First-principles data

## CoNi2Al8 (P-1), at the lattice parameters of CoNi2Sn8
r²SCAN results
mean nearest-neighbour distance: 2.428 Å
mean distance between the Al site and its first-shell neighbors: 2.536 Å

## W5MoN6 (P3m1), +2% biaxial strain in the (0001) plane, other dimensions held
r²SCAN results
mean nearest-neighbour distance: 2.003 Å
d_min(N–first shell): 1.982 Å
longest N bond length in the first coordination shell: 2.094 Å

## chalcopyrite cadmium germanium diphosphide (I-42d), (110)-plane biaxial strain: +2.4%, cell clamped out of plane
HSE06 results
mean nearest-neighbour distance: 2.422 Å
d_min(Ge–first shell): 2.363 Å
longest Ge bond length in the first coordination shell: 2.376 Å

## Ni3Ag6Sn2Bi (P3m1), at the lattice parameters of Ni3Cu6Sn2Bi
r²SCAN results
mean nearest-neighbour distance: 2.550 Å
mean distance between the Ag site and its first-shell neighbors: 2.733 Å

## Sb3GaPAs3 (Cm), on the lattice of In3GaPAs3
PBEsol results
mean nearest-neighbour distance: 2.540 Å
average nearest-neighbor distance at the 4-coordinate Sb site: 2.832 Å

## HfPt2S3Se3 (Cm), at the lattice parameters of TiPt2S3Se3
rev-vdW-DF2 results
mean nearest-neighbour distance: 2.457 Å
average nearest-neighbor distance at the 6-coordinate Hf site: 2.568 Å

## TaZrAl4 (F-43m), at the lattice parameters of HfZrAl4
r²SCAN results
mean nearest-neighbour distance: 2.788 Å
average nearest-neighbor distance at the 16-coordinate Ta site: 3.127 Å

## Al4Se4TeS (Pmm2), (100)-plane biaxial strain: +3%, cell clamped out of plane
r²SCAN results
mean nearest-neighbour distance: 2.387 Å
d_min(Al–first shell): 2.220 Å
longest Al bond length in the first coordination shell: 2.570 Å

## TiCo5 (Cm), (010)-plane biaxial strain: +1.5%, cell clamped out of plane
PBEsol results
mean nearest-neighbour distance: 2.439 Å
d_min(Ti–first shell): 2.470 Å
longest Ti bond length in the first coordination shell: 2.602 Å

## CrB3 (R-3m), at the lattice parameters of VB3
r²SCAN results
mean nearest-neighbour distance: 1.841 Å
average nearest-neighbor distance at the 10-coordinate Cr site: 2.236 Å

## InGaCdO4 (R3m), on the lattice of InGaZnO4
PBEsol results
mean nearest-neighbour distance: 1.968 Å
average nearest-neighbor distance at the 4-coordinate Cd site: 2.090 Å

## LuAlB2O6 (R-3), (0001)-plane biaxial strain: +2.4%, cell clamped out of plane
HSE06 results
mean nearest-neighbour distance: 1.535 Å
d_min(B–first shell): 1.386 Å
longest B bond length in the first coordination shell: 1.386 Å

## TiHfCN (R3m), at the lattice parameters of VHfCN
PBEsol results
mean nearest-neighbour distance: 2.147 Å
average nearest-neighbor distance at the 6-coordinate Ti site: 2.133 Å

## BaLaFeSnO6 (Pc), on the lattice of SrLaFeSnO6
HSE06 results
mean nearest-neighbour distance: 2.109 Å
average nearest-neighbor distance at the 8-coordinate Ba site: 2.752 Å

## TiSiC2 (P63mc), +2.4% shear, axes [0001] and [11-20]
PBEsol results
mean nearest-neighbour distance: 1.912 Å
d_min(Ti–first shell): 1.963 Å
longest Ti bond length in the first coordination shell: 2.103 Å

## YAlGeO5 (Pbam), +4.5% biaxial strain in the (010) plane, other dimensions held
r²SCAN results
mean nearest-neighbour distance: 1.929 Å
d_min(Y–first shell): 2.275 Å
longest Y bond length in the first coordination shell: 2.675 Å

## BaIr2BAs (I4mm), +5.4% shear strain between [110] and [001]
r²SCAN results
mean nearest-neighbour distance: 2.418 Å
d_min(As–first shell): 2.446 Å
longest As bond length in the first coordination shell: 2.461 Å

## 4H-elemental silver (P63/mmc), ε = -3% along [0001], all other strain components zero
r²SCAN results
remark: doubtful: the k-mesh, or the interpolation on it, may be too coarse
mean nearest-neighbour distance: 2.859 Å
d_min(Ag–first shell): 2.859 Å
longest Ag bond length in the first coordination shell: 2.891 Å

## V2Ir3Zn (P4/mmm), at the lattice parameters of V2Au3Zn
r²SCAN results
mean nearest-neighbour distance: 2.689 Å
average nearest-neighbor distance at the 12-coordinate Ir site: 2.831 Å

## CdZn4Se5 (I-4m2), on the lattice of PbZn4Se5
HSE06 results
mean nearest-neighbour distance: 2.546 Å
average nearest-neighbor distance at the 4-coordinate Cd site: 2.695 Å

## FeRhPd2 (P4/mmm), 120° spin spiral
PBEsol results
mean nearest-neighbour distance: 2.668 Å

## KRb5Ag2Br4 (C2/m), ε = -2.25% along [100], all other strain components zero
HSE06 results
mean nearest-neighbour distance: 3.448 Å
d_min(Rb–first shell): 3.442 Å
longest Rb bond length in the first coordination shell: 3.642 Å

## Cu9In2Ge (P4/mmm), (110)-plane biaxial strain: +2%, cell clamped out of plane
r²SCAN results
mean nearest-neighbour distance: 2.634 Å
d_min(In–first shell): 2.667 Å
longest In bond length in the first coordination shell: 2.760 Å

## CdSn5Te6 (C2/m), (001)-plane biaxial strain: +3%, cell clamped out of plane
r²SCAN results
mean nearest-neighbour distance: 3.181 Å
d_min(Sn–first shell): 3.204 Å
longest Sn bond length in the first coordination shell: 3.311 Å